Simulation summary

Within spin-polarised G0W0@r2SCAN+U, LiNi3O4 [C2/m, no. 12] (start: r²SCAN+U) is found to have an energy of the lowest unoccupied d state above the CBM (G0W0 from r2SCAN+U) of 0.00 eV.
Within spin-polarised G0W0@r2SCAN+U, murdochite-type MnNi6O8 (start: r²SCAN+U) is found to have an energy of the lowest unoccupied d state above the CBM (G0W0 from r2SCAN+U) of 0.00 eV.